Formula	Space group	Functional	Remark	ω_max(Γ) [cm^-1]
trigonal Zn2Cd4SSe5	P3m1	DFT-r2SCAN	without LO-TO splitting	312